Task: estimate the r2SCAN+rVV10 result for a wurtzite Al0.75Sc0.25N(0001) film sandwiched between Ta-terminated TaN(111) electrodes under short-circuit conditions (abrupt single-domain model, film of 8 cation layers, zigzag-chain ordering of the minority cation, NaCl-type TaN coherently strained to the film, at the interface where P points from the film into the electrode) (remark: not checked against measurements; an electrode reconstructed).
Answer: areal density of contacts from the film's Al to the electrode's N 2.8 per nm², shortest length of contacts from the film's Al to the electrode's N 1.84 Å, mean length of contacts from the film's Al to the electrode's N 1.84 Å, areal density of contacts from the film's Al to the electrode's Ta 25.1 per nm², shortest length of contacts from the film's Al to the electrode's Ta 3.09 Å and mean length of contacts from the film's Al to the electrode's Ta 3.23 Å